Q: What does r2SCAN give for carbon at the Σ11 (113)[1-10] symmetric tilt boundary of body-centered cubic Mo (one solute atom per 0.99 nm²) (remark: only its sign was checked against measurements)?
A: The Rice-Wang change in the work of separation per solute atom (negative if embrittling) (solute at its most stable site on either fracture surface) is 0.66 eV and the change in the work of separation per area (solute at its most stable site on either fracture surface) is 0.11 J/m².

Q: What does transition-state theory on optB88-vdW//r2SCAN+rVV10 give for the reaction O-H* + ZrCp(NMe2)3 → O-Zr(NMe2)3* + CpH (ZrCp(NMe2)3 = (cyclopentadienyl)tris(dimethylamido)zirconium) on amorphous SiO<sub>2</sub> with 4.1×10¹⁴ OH/cm² (1.45 nm² cell, gas at 10 Pa) (remark: r2SCAN+rVV10 missed its lab check on sticking probabilities; a lower path may exist; includes a surface proton's move; one patch of a glass that a learned potential made; the saddle may be that of another motion; the slab has a lower form; with estimated vibrations)?
A: The log10 of the net rate per site in s⁻¹, ignoring competing reactions (150 °C) is -5.2, the log10 of the net rate per site in s⁻¹, ignoring competing reactions (250 °C) is -5.4, the log10 of the net rate per site in s⁻¹, ignoring competing reactions (350 °C) is -5.6 and the log10 of the net rate per site in s⁻¹, ignoring competing reactions (450 °C) is -5.8.

Task: estimate the CCSD(T)//ωB97X-D3(BJ) result for the capture of a free electron by vapor-phase Te(NCO)<sub>2</sub> with dissociation to Te(NCO)⁻ + NCO (remark: not checked against measurements).
Answer: thermochemical threshold energy at 0 K 0.03 eV

Task: estimate the PBE0-D3(BJ)//ωB97X-D3(BJ) result for the gas-phase dissociative electron attachment e⁻ + PH(tBu) → P(tBu)⁻ + H (remark: not checked against measurements).
Answer: thermochemical threshold energy at 0 K 2.39 eV

Task: estimate the rev-vdW-DF2 result for InMe3 adsorbed on bare C54-TiSi2(001) (coverage 0.64 per nm², reacted: split into InC2H6 (on Si and Ti) and CH3 (on Si), 1 In-C bond opened) (remark: not checked against measurements; the thin slab distorts; the surface is metastable, as it has a lower form; other products may be lower).
Answer: reactive adsorption energy from the gas (negative if exothermic) -2.20 eV

Task: estimate the r2SCAN + Landauer transport result for Co on the Ni site at the (110) twin boundary in MnP-type NiSi (2.94 solute atoms per nm²) (remark: this method missed its lab check on pure metals' clean boundaries; the solute hardly binds there; the solute's site lies off the boundary plane; may not be converged).
Answer: specific resistance added to the clean boundary's -0.010 fΩ m², specific resistance 1.16 fΩ m², mean electron reflection probability 41.3 % and Landauer conductance per area 0.3552 ×10¹⁵ S/m²

Q: What does ωB97M(2)//PBE0-D3(BJ) give for gaseous Co(dmap)2 (dmap: 1-dimethylamino-2-propoxo)?
A: The energy of the quartet relative to the doublet is 68.4 kJ/mol.

Q: What does transition-state theory on r2SCAN+rVV10 give for the reaction Ru(tmm)(CO)3 → Ru(tmm)(CO)2* + CO (Ru(tmm)(CO)3 = tricarbonyl(trimethylenemethane)ruthenium) at a full inhibitor layer of bis(dimethylamino)dimethylsilane (bound by SiMe2(NMe2)2 + H* → SiC4H12N* + C2H7N; 2.0 per nm²) on amorphous TiO<sub>2</sub> with 4.1×10¹⁴ OH/cm² (1.46 nm² cell, gas at 10 Pa) (remark: not checked against measurements; one patch of a glass that a learned potential made; with estimated vibrations)?
A: The Arrhenius activation energy of the reaction from the adsorbed state (250 °C) is 1.86 eV, the log10 of the prefactor of the reaction from the adsorbed state in s⁻¹ (250 °C) is 12.7, the log10 of the rate constant of the reaction from the adsorbed state in s⁻¹ (250 °C) is -5.1, the log10 of the reverse rate constant in s⁻¹ (250 °C) is 10.2, the Arrhenius activation energy of desorption of the gaseous product (250 °C) is 0.30 eV and the log10 of the prefactor of desorption of the gaseous product in s⁻¹ (250 °C) is 14.3.

Task: estimate the PBEsol + dilute-defect thermodynamics with r2SCAN vibrations result for the nickel self-interstitial (Ni<sub>i</sub>) in Ni<sub>2</sub>Al<sub>3</sub> in No. 164 (in an open site, not as a dumbbell, lowest such form found) (remark: not checked against measurements).
Answer: log10 of the equilibrium concentration per lattice site at 400 °C (stoichiometric crystal) -3.9, log10 of the equilibrium concentration per lattice site at 400 °C (0.2 at.% excess Al) -4.8 and log10 of the equilibrium concentration per lattice site at 400 °C (0.2 at.% excess Ni) -2.5

Q: What does HSE06 (partly with r2SCAN force constants) + T-matrix and Boltzmann transport give for a cobalt substitutional on indium (Co<sub>In</sub>) in InP (charge -1, 3 unpaired electrons, no free-carrier scattering, 1e20 defects/cm³) (remark: the same calculation in r2SCAN missed its lab check on dopants that give free carriers; the defect's scattering is probably a little low; leaves out scattering by the defect's spin or reorientation)?
A: The reduction of the lattice thermal conductivity at 300 K is 42 % and the added thermal resistivity at 300 K is 10 m K/kW.

Task: estimate the HSE06 result for a nitrogen substitutional on germanium (N<sub>Ge</sub>) in zinc blende GeSi in No. 216 (with the pure elements as reservoirs) (remark: not checked against measurements).
Answer: formation energy with Fermi level in mid gap 1.97 eV, most stable charge with Fermi level in mid gap 0.00 e, formation energy with Fermi level at valence band top (charge +1) 1.90 eV, formation energy with Fermi level at valence band top (charge 0) 1.97 eV and formation energy with Fermi level at valence band top (charge -1) 2.77 eV

Task: estimate the DD-PBE0 on HSE06 geometries result for the complex formed by a gallium vacancy and a phosphorus vacancy (V<sub>Ga</sub>–V<sub>P</sub>) in GaP (charge -1, spin 1/2, about Cs symmetry, nucleus: P with 4 Ga at 2.33 to 2.38 Å, 2.33 Å from the atom with the most spin, mean of 2 alike) (remark: this charge is never the stable one; the isotropic part lacks core polarization).
Answer: isotropic ³¹P hyperfine coupling a 21.9 MHz and axial ³¹P hyperfine coupling b (A∥ = a + 2b) 9.47 MHz

Task: estimate the PBEsol on r2SCAN+rVV10 geometries result for a 180° ferroelectric domain wall lying in the (10-10) plane of wurtzite Al<sub>0.667</sub>Mg<sub>0.167</sub>Si<sub>0.167</sub>N (the zigzag inversion boundary IDB*, one random arrangement of 216 sites) (remark: not checked against measurements).
Answer: wall energy 218 mJ/m² and mean barrier for the wall to move one step, held flat 547 mJ/m²

Task: estimate the PBEsol ΔSCF on r2SCAN+rVV10 geometries result for an N atom (in C4H12N2Sn; bonded to 2 C and Sn; N-C 1.45 Å, N-Sn 2.02 Å) of reacted Sn(NMe2)4 (split into C4H12Cl2N2Sn (with Cl2 from the slab, with no bond to the surface) and 2 × C2H6N (on Si)) on dimerized Si(100) (2×1) with a monolayer of Cl, one on each dimer atom (coverage 0.85 per nm²) (remark: its lab check passed, but had no case like this; other products may be lower).
Answer: core-level N 1s binding energy (from the vacuum level of the adsorbate-free surface, calibrated to one measured line) 403.48 eV

Q: What does HSE06 give for an O-vacancy defect with both H and F introduced, close to the am-SiO<sub>2</sub>/am-InGaZnO<sub>4</sub> interface in model 2 (3.2 Å into the amorphous InGaZnO4 from interface 1) (remark: one site in one model; a nearby site is lower; a lower state of another sort isn't counted; a lower structure may be missing; not checked against measurements)?
A: The binding energy (positive if bound) relative to a free H atom and a free F atom (charge +2 before and after) is 8.17 eV, the binding energy (positive if bound) relative to a free H atom and a free F atom (Fermi level at the VBM of amorphous InGaZnO4) is 8.17 eV and the binding energy (positive if bound) relative to a free H atom and a free F atom (Fermi level at mid-gap of amorphous InGaZnO4) is 8.17 eV.

Task: estimate the PBEsol on HSE06 geometries result for a vacancy of N in wurtzite AlN in P63mc (charge 0, spin 1/2, about Cs symmetry, nucleus: N with 4 Al at 1.88 to 1.90 Å, 3.59 Å from the atom with the most spin, mean of 2 alike).
Answer: isotropic ¹⁴N hyperfine coupling a 8.55 MHz, axial ¹⁴N hyperfine coupling b (A∥ = a + 2b) 1.00 MHz, quadrupole coupling eQVzz/h of ¹⁴N 0.21 MHz and net spin on the atom (in its Voronoi cell) 0.023 electrons